{"formula": "bare Cu(111) versus methylated amorphous SiO2 (a model of SiOCH), with 2.8 Si-CH3 and 1.4 OH per nm²", "case": "initial uptake of dicarbonyl(cyclopentadienyl)(ethyl)ruthenium after the inhibitor (dimethylamino)trimethylsilane (100 Pa; a full layer wherever it stays), precursor at 10 Pa", "xc": "transition-state theory on r²SCAN+rVV10 (no better than guessing on published processes)", "remark": "this method missed its lab check on sticking probabilities; first steps on ideal surfaces, not a film's selectivity; one patch of a glass that a learned potential made; the limits are for a further step that takes 1 s or no time; the slab may have a lower form; this approach missed its lab check on selectivity; uptake on Cu(111) may be too low", "lower bound on log10 of the ratio of uptake rates, Cu(111) to SiOCH, at 150 °C": 15.1, "lower bound on log10 of the ratio of uptake rates, Cu(111) to SiOCH, at 250 °C": 9.2, "lower bound on log10 of the ratio of uptake rates, Cu(111) to SiOCH, at 350 °C": 7.4, "upper limit of the common logarithm of the uptake rate on Cu(111) divided by that on SiOCH, 150 °C": 19.8, "upper limit of the common logarithm of the uptake rate on Cu(111) divided by that on SiOCH, 250 °C": 16.2, "upper limit of the common logarithm of the uptake rate on Cu(111) divided by that on SiOCH, 350 °C": 13.7}